Simulation summary

According to vdW-DF2, ZnGe₂O₃ in P4/nmm has a density of states within about 0.4 eV of the Fermi level of 0.104 states/eV per atom.